At the HSE06 level, Ga4 Sb2 Sn1 Te1 in I-42m, No. 121 shows a calculated min. direct gap of 0.66 eV, a calculated electronic band gap E_g with SOC included of 0.44 eV, a ρ of 5.41 g/cc and a ΔE vs. competing phases of 18 meV atom⁻¹.

According to HSE06, OsIn3 in P42/mnm has a calculated min. direct gap of 1.22 eV.